{"compound": "fluorinated monoclinic HfO2(-111), with 18.3 F per nm²", "system": "one impact of a neutral 25 eV Xe atom, incident along the normal, on a line that passes 1.14 Å from F 1.0 Å above the top and 1.30 Å from Hf 0.5 Å below the top, slab at 0 K, depths below the host's highest atom, negative above it", "method": "r2SCAN molecular dynamics", "remark": "the total energy wasn't well conserved; one trajectory, not a mean", "kinetic energy of the slab (at 345.1 fs) [eV]": 5.73}
{"compound": "Si(100)-(2×1) surface with all dimers doubly occupied by F (one per dimer atom)", "system": "one impact of a neutral 35 eV Ar atom, at normal incidence, aiming point 0.1 Å from the highest-lying atom (F), impact line 0.11 Å from F 1.5 Å higher than the top and 0.60 Å from Si at the top, slab temperature 0 K, depths taken below the host's highest atom, negative above it", "method": "r2SCAN molecular dynamics", "remark": "one trajectory, not a mean", "kinetic energy of the slab (at 479.4 fs) [eV]": 6.61, "kinetic energy of the slab (at 521.4 fs) [eV]": 6.47}